Calculated properties

Within GGA-PBEsol, Y2CoMnO6 in R-3 is found to have a crystal density of 6.255 g/cc, an avg. NN distance r_NN of 1.975 Å, a cell length a of 5.362 Å, a unit-cell edge length c of 12.40 Å and a ⟨d⟩ from the Mn site to its 6 NNs of 1.912 Å. Within GGA-PBEsol, Ni₂PtCo₃Mn₂ in Pmm2 (remark: without LO-TO splitting) is found to have an ω_max(Γ) of 291 cm⁻¹. Sc2GeO5 in C2/c (-1% uniaxial strain along [010]) was studied in DD-r2SCANH, where its calculated bandgap energy equals 7.6 eV. Within vdW-DF2, GeC in P6₃/mmc is found to have a calculated bandgap energy of 0.6 eV. SnMo₆Si in P4/mmm was studied in HSE06, where its volume per atom equals 15 Å3/atom. Mn4Pd3Ni in I4/mmm was studied in rVV10, where its bulk elastic modulus equals 135 GPa. Within r2SCAN+D3(BJ), C₂₀H₂₈I₂O₄ in P2₁/c is found to have a bulk elastic modulus of 9 GPa. Ag₂Ba₂S₂Se in C2/m was studied in OFR2, where its harmonic average of the effective mass of holes over crystal directions equals 0.789 m_0.